With r2SCAN, we obtain for Ti at a Σ = 13 (314̄0)[0001] symmetric tilt GB in hexagonal close-packed Ru (solute concentration at the boundary of 1 atom/0.83 nm²) (remark: not checked against measurements; the host has moments that may be an artifact) a solute energy at the most stable free-surface site on either side of the fracture, relative to substitutional solution in bulk Ru (negative = segregates) of -0.81 eV.